formula	space group	method	result
Sr$_{2}$Zn$_{3}$AlSn$_{4}$	P$\bar{4}$m2	r2SCAN meta-GGA	elastic modulus c$_{11}$ 69.1 GPa; elastic modulus c$_{12}$ 58.3 GPa; elastic modulus c$_{13}$ 29.3 GPa; elastic modulus c$_{33}$ 106 GPa; elastic modulus c$_{44}$ 35.7 GPa; elastic modulus c$_{66}$ 22.8 GPa
MoPd$_{2}$	Immm	r2SCAN meta-GGA	elastic modulus c$_{44}$ 144 GPa; elastic modulus c$_{55}$ 66.0 GPa; elastic modulus c$_{66}$ 137 GPa
La$_{4}$B$_{3}$C$_{4}$	P2/m	r2SCAN meta-GGA	elastic modulus c$_{46}$ -8.1 GPa
La$_{8}$P$_{4}$S$_{3}$	C2/m	r2SCAN+rVV10	elastic modulus c$_{11}$ 168 GPa; elastic modulus c$_{12}$ 24.6 GPa; elastic modulus c$_{13}$ 26.8 GPa; elastic modulus c$_{22}$ 164 GPa; elastic modulus c$_{23}$ 28.7 GPa; elastic modulus c$_{33}$ 163 GPa